Q: What does DFT-r2SCAN give for a Zn atom (bonded to 4 O; 2.96 Å from the defect) at an O vacancy holding one H (charge -1; as H on metal; the missing O was bonded to 1 Ga and 3 Zn; nearest metals Zn at 1.5 Å, Zn at 1.6 Å, Zn at 1.8 Å, Zn at 2.0 Å and Zn at 3.3 Å) in amorphous Ga-Zn mixed oxide with a molar Ga-to-Zn ratio of 1:2 (remark: not checked against measurements; a learned potential made the glass; metals trap two of the electrons, and in HSE06 such forms are almost never as stable as charge +1; without the cell's charged background, about 0.2 eV higher per unit of positive charge; with the core hole its sign may differ)?
A: The initial-state ΔBE(Zn 1s) vs. the Zn mean in the defect-free film is -0.18 eV and the Zn 1s binding energy shift in the initial-state approximation, relative to the same atom without the defect is -0.14 eV.